## dicobalt hexacarbonyl tert-butylacetylene adsorbed on bare TiN(111), ending in Ti, adsorbed without dissociation, 0.68/nm²
rev-vdW-DF2 results
remark: partly dissociated, with a bond stretched by over 18%; at best metastable, as a reacted form is lower in r2SCAN+rVV10
shortest bond from adsorbate Co to surface Ti: 2.57 Å